At the r2SCAN+rVV10 with HSE06 band edges level, the Sr2TiO4(110)/hexagonal CuI(11-20) heterojunction shows a hole barrier from the film into the substrate of -1.88 eV and an electron barrier from the substrate into the film of -0.940 eV.
According to r2SCAN+rVV10 with HSE06 band edges, a W2B(001)/Ba2ZrS4(001) stack (remark: this method failed a lab check: a barrier's change between two metals on one substrate) has a Schottky barrier to the conduction band of -1.39 eV and a Schottky barrier to the valence band of 2.76 eV.
At the r2SCAN+rVV10 with HSE06 band edges level, P63/m Si3N4(10-10) on R-3m RbLaS2(0001) shows a hole barrier from the film into the substrate of -2.55 eV and an electron barrier from the substrate into the film of -0.191 eV.
According to r2SCAN+rVV10, Cmcm ScGe2(010) on Fm-3m CeO2(110) (remark: this method failed a lab check: work of separation) has a work of interfacial separation of 2.78 J/m2.
At the r2SCAN+rVV10 level, Pm-3m NbO(110) on Fd-3m HfMo2(110) shows a work of interfacial separation of 4.02 J/m2, a smallest cross-interface atomic separation of 2.14 Å and a work function difference (film minus the substrate) of -1.45 eV.
At the r2SCAN level, Sn2CuCoSc2 (Pmc21) shows a magnetization M of 0.00 μ_B/atom.
At the r2SCAN+rVV10 with HSE06 band edges level, the NaYS2(10-14)/CaS(100) heterojunction shows a hole barrier from the film into the substrate of -0.140 eV and an electron barrier from the substrate into the film of -0.354 eV.
According to r2SCAN+rVV10, HfSc5N5 (C2/m) has a r2SCAN+rVV10 work of adhesion to MgO(001) of 2.32 J/m2.
At the r2SCAN+rVV10 level, Au(110) covered by PtCoO2(01-12), coincidence cell 2 shows a work of interfacial separation of 1.70 J/m2, a smallest cross-interface atomic separation of 2.59 Å and a work function difference (film minus the substrate) of -0.0601 eV.
According to r2SCAN+rVV10, Pnma Ni2Si(001) on P-4m2 InGaSb2(112) [zincblende (110)] (remark: this method failed a lab check: work of separation) has a work of interfacial separation of 1.97 J/m2.
According to r2SCAN with HSE06 band edges, a ZrN contact to AlSb(110) (remark: this method failed a lab check: a barrier's change between two contacts on one III–V crystal; this method failed a lab check: a barrier's change between two nitrides or other such compounds on Si or Ge) has a Schottky barrier to the conduction band of 0.767 eV and a Schottky barrier to the valence band of 0.804 eV.
At the r2SCAN+rVV10 level, Te2SO7(010) covered by Au(110), coincidence cell 2 (remark: this method failed a lab check: work of separation) shows a work of interfacial separation of 0.187 J/m2.